Crystal, Symmetry, Method, Remark, Magnetic moment per atom [μ_B/atom]
Mn₂Pt₅Zn, P4/mmm, r²SCAN, -, 1.1
Sc₂Zr₃Ge₄, P2₁/c, r²SCAN, -, 0.0
LiSr₂InB₄O₁₀, P2₁/c, r²SCANh, -, 0.0
La₂GeSi₂, Cmcm, r²SCAN+rVV10, the magnetic order is undecided, 0.1
Hg8Bi, P-1, r²SCAN+rVV10, -, 0.0
In₂BiAs, I4̄2d, HSE06+D3, -, 0.0
Ga₂AlP₃, I4̄m2, r²SCAN, -, 0.0
Hg₃TeS₂, Fdd2, r²SCAN+rVV10, -, 0.0